First-principles data

## MnP-type iridium monosilicide (space group #62), C interstitial defect
PBEsol results
binding energy of a single interstitial C atom: -2.25 eV
excess volume of the cell with one added C atom over the pristine cell: 13.0 Å³
ΔM_tot of the cell on adding one C atom: 0.00 μ_B

## trigonal IrGe4 (space group #152), C interstitial defect
r2SCAN results
binding energy of a single interstitial C atom: -2.16 eV
excess volume of the cell with one added C atom over the pristine cell: 9.0 Å³
ΔM_tot of the cell on adding one C atom: 0.00 μ_B

## triclinic Ni7PdSi8 (space group #2), C interstitial defect
PBEsol results
binding energy of a single interstitial C atom: -2.78 eV
excess volume of the cell with one added C atom over the pristine cell: 8.3 Å³
ΔM_tot of the cell on adding one C atom: 0.00 μ_B

## cubic Sr4Bi6O19 (space group #197), C interstitial defect
r2SCAN results
binding energy of a single interstitial C atom: 3.24 eV
excess volume of the cell with one added C atom over the pristine cell: 37.3 Å³
ΔM_tot of the cell on adding one C atom: 0.00 μ_B

## tetragonal Nb3Ge2 (space group #127), C interstitial defect
r2SCAN results
binding energy of a single interstitial C atom: -0.69 eV
excess volume of the cell with one added C atom over the pristine cell: 5.2 Å³
ΔM_tot of the cell on adding one C atom: 0.00 μ_B

## orthorhombic NbIrGe (space group #62), C interstitial defect
r2SCAN results
binding energy of a single interstitial C atom: -1.92 eV
excess volume of the cell with one added C atom over the pristine cell: 6.4 Å³
ΔM_tot of the cell on adding one C atom: 0.00 μ_B

## HoNi2Al5 (space group Immm), interstitial C
r2SCAN results
remark: 4f moments left out
binding energy of a single interstitial C atom: -1.50 eV
excess volume of the cell with one added C atom over the pristine cell: 2.8 Å³
ΔM_tot of the cell on adding one C atom: 0.00 μ_B

## monoclinic chromium diphosphide (space group #12), C interstitial defect
r2SCAN results
remark: in a cell of 18 atoms
binding energy of a single interstitial C atom: -3.07 eV
excess volume of the cell with one added C atom over the pristine cell: 14.7 Å³

## rhombohedral W7Mo (space group #166), C interstitial defect
r2SCAN results
binding energy of a single interstitial C atom: -1.98 eV
excess volume of the cell with one added C atom over the pristine cell: 9.0 Å³
ΔM_tot of the cell on adding one C atom: 0.00 μ_B

## cubic MnCo10B3 (space group #225), C interstitial defect
r2SCAN results
binding energy of a single interstitial C atom: -1.15 eV
excess volume of the cell with one added C atom over the pristine cell: 3.2 Å³
ΔM_tot of the cell on adding one C atom: -3.26 μ_B

## MnFe7 (space group I4/mmm), interstitial C
r2SCAN results
binding energy of a single interstitial C atom: -0.25 eV
excess volume of the cell with one added C atom over the pristine cell: 2.7 Å³
ΔM_tot of the cell on adding one C atom: -2.38 μ_B

## perovskite CaNbO3, C interstitial defect
r2SCAN results
binding energy of a single interstitial C atom: -2.69 eV
excess volume of the cell with one added C atom over the pristine cell: 6.0 Å³
ΔM_tot of the cell on adding one C atom: 0.21 μ_B

## Co2Si (space group Pnma), interstitial C
r2SCAN results
binding energy of a single interstitial C atom: -1.79 eV
excess volume of the cell with one added C atom over the pristine cell: 8.1 Å³
ΔM_tot of the cell on adding one C atom: -1.39 μ_B

## orthorhombic Pd9Si2 (space group #62), C interstitial defect
r2SCAN results
binding energy of a single interstitial C atom: -1.51 eV
excess volume of the cell with one added C atom over the pristine cell: 5.3 Å³
ΔM_tot of the cell on adding one C atom: 0.00 μ_B

## tetragonal Fe5AlSi4 (space group #123), C interstitial defect
r2SCAN results
binding energy of a single interstitial C atom: -2.47 eV
excess volume of the cell with one added C atom over the pristine cell: 8.7 Å³
ΔM_tot of the cell on adding one C atom: 0.00 μ_B

## orthorhombic Ti3MoC3 (space group #63), interstitial C
r2SCAN results
binding energy of a single interstitial C atom: 1.08 eV
excess volume of the cell with one added C atom over the pristine cell: 3.5 Å³
ΔM_tot of the cell on adding one C atom: 0.00 μ_B